Calculated properties

Compound	Space group	System	Functional	Remark	Result
Mg6PtIn2	P31m	Zn substituting for Pt, 1 in 6	r²SCAN	-	substitutional energy 1.9 eV
hexagonal CsLaTe₂	P6₃/mmc	-	PBE0	-	calculated largest energy gap near the Fermi level 2.972 eV; calculated E_LUMO − E_HOMO 2.972 eV
trigonal Mg₃IrZn₈	P3m1	-	r²SCAN	-	density of electronic states g(E) within roughly 0.4 eV on either side of the Fermi level 0.256 states/eV per atom
tetragonal PdS (101)	P4₂/mmc	12.1 Å thick film	r2SCAN+rVV10	-	ionization potential 5.7 eV
monoclinic Mg₂CdS₂Te	Cm	-	PET-MAD-S 1.6 (machine-learned potential)	-	cell volume per atom 21 Å3/atom
monoclinic RbLiZnO₂	C2/m	S dopant on an O site (3-fold site), S doping level: 4.17%	HSE06	-	unit-cell parameter a 10.89 Å; length of lattice vector b 3.425 Å; lattice parameter c 8.581 Å; mean distance between the dopant and its 3 nearest neighbours 2.372 Å; relative variation of the volume per atom 3.064 %
Hf3Pt2NiAl3	P-62m	(10-10) surface, 12.2 Å film	HSE06	doubtful	density of electronic states g(E) within roughly 0.2 eV on either side of the Fermi level 0.391 states/eV per atom
TaNbN	Cm	S substituting for N (site 2 of 2), 16.7% S	LAK	-	density of electronic states g(E) within roughly 0.4 eV on either side of the Fermi level 0.448 states/eV per atom
MnGa4	R-3m	Ru substituting for Ga, 1 in 24	HISS	-	density of electronic states g(E) within roughly 0.4 eV on either side of the Fermi level 0.244 states/eV per atom; spin polarisation of the electronic states near the Fermi level 4.29 %; net μ_spin per cell 0.742 μ_B; maximum local spin moment 3.028 μ_B
orthorhombic LaZr₂Sn (001)	Cmcm	4.4 Å thick film	r²SCAN	doubtful: it includes the strain energy of another functional's geometry	γ_surf 1.3 J m⁻²
Cd3HgZnS5	R3m	-	r2SCAN+D3(BJ)-ATM	-	electron effective mass 0.13 m_0
tetragonal Sr₂NiO₃Cl (100)	P4/nmm	5.7 Å thick film	LDA	-	net magnetic moment μ 0.2 μ_B/atom